Calculations on the O vacancy in ferroelectric orthorhombic hafnia (O site, CN = 4 (Hf), d_avg = 2.18 Å, M = 1 μB (q = +1), 0 μB (q = 0), metastable at q = +1) with HISS (remark: such values missed their lab check) yield a Franck–Condon shift dFC in charge state +1, from the geometry of charge state 0 of 1.11 eV, a Huang–Rhys factor in charge state +1, starting from the geometry of charge state 0 of 36, an effective mode energy in charge state +1, one-dimensional +1/0 configuration coordinate of 26 meV, a Franck–Condon shift dFC in charge state 0, from the geometry of charge state +1 of 1.09 eV, a Huang–Rhys factor in charge state 0, starting from the geometry of charge state +1 of 34 and an effective mode energy in charge state 0, one-dimensional +1/0 configuration coordinate of 26 meV.